Simulation summary

At the r2SCAN on HSE06 geometries level, the B–Cl complex (B_C–Cl_C) in 4H-CSi (P63mc) (4H polytype, charge +1, spin 1/2, on the hexagonal site of C and the quasi-cubic site of C, about Cs symmetry, nucleus: C with 4 Si at 1.88 to 1.89 Å, 4.36 Å from the atom with the most spin, mean of 2 alike) (remark: in a test radical the isotropic part was over 25% off the all-electron value) shows a carbon-13 contact hyperfine coupling of 23.6 MHz and a ¹³C anisotropic hyperfine parameter b (A∥ = a + 2b) of 1.34 MHz.